Simulation summary

* monoclinic ordered K0.4Li0.6I (C2/m): B1WC calculated widest band gap in the vicinity of the Fermi level 4.890 eV, calculated E_gap (HOMO-LUMO) 4.890 eV
* monoclinic Cl2MnO2Sn2 (C2/m): vdW-DF-cx (remark: not the ground state) CBM effective mass 0.71 m0
* tetragonal Pd2YZn4 (P42/mnm), neutral vacancy on the Pd sublattice, 28-atom cell, from the pure elements: DFT-HSE06 (remark: doubtful: it includes the strain energy of another functional's geometry) E_f 1.95 eV
* WFePt2 (I4/mmm): MS-B86bl DOS near EF (about ±0.2 eV) 0.664 states/eV per atom, Fermi-surface average of vF 3.393 10⁵ m/s, spin polarisation near the Fermi level -9.74 %, largest single-site spin moment (m_max) 2.375 μ_B
* monoclinic Ge2La3Pt4 (C2/m), (110) surface, 8.0 Å film: r²SCAN+SOC (remark: doubtful: it includes the strain energy of another functional's geometry) surface energy γ 1.29 J/m2
* MnAuAg (I4mm), (100) surface, 5.0 Å film: DFT-r2SCAN net spin moment 1.55 μ_B/atom
* tetragonal MgSSe2Zn2 (I-4m2): PBE0 calculated widest band gap in the vicinity of the Fermi level 3.612 eV, calculated E_gap (HOMO-LUMO) 3.612 eV
* tetragonal CoPd3 (P4/mmm), Pd-site Ag (next to 12 Pd), 1 in 24: DFT-HSE06 DOS near EF (about ±0.4 eV) 0.309 states/eV per atom, spin polarisation near the Fermi level -27.42 %, largest single-site spin moment (m_max) 2.449 μ_B
* Sc2O2ClBr (Pmm2), sheet, 3 layers: HISS calculated lowest direct bandgap 5.528 eV, directionally averaged hole effective mass (harmonic mean) 1.014 m0
* rhombohedral KN3 (potassium azide) (R-3m), (10-10) surface, 10.7 Å film: PBEsol+D3(BJ) (remark: doubtful: it includes the strain energy of another functional's geometry) surface energy γ 0.39 J/m2
* NaMoF6 (Fm-3m), (001) surface, 8.3 Å film: DFT-PBEsol surface energy γ 0.07 J/m2
* FePd3 (P63/mmc): PBEsol+DMFT maximum PM-phase persistent d-shell moment 3.019 μ_B, largest instantaneous d-electron local moment 3.121 μ_B
* orthorhombic Cl2CuLi4N (Immm): DFT (LDA) atomic volume 14.6 Å³/atom
* tetragonal AsGeRu2Sr (I4mm), (100) surface, 4.2 Å film: DFT-PBEsol surface energy γ 1.65 J/m2
* trigonal Al2C3N3Zr8 (P-3m1), neutral vacancy on the Al sublattice, 48-atom cell, from the pure elements: DFT-PBEsol E_f 2.97 eV
* tetragonal Al4Ni (I4/mmm), (110) surface, 3.9 Å film: DFT (LDA) DOS near EF (about ±0.2 eV) 0.528 states/eV per atom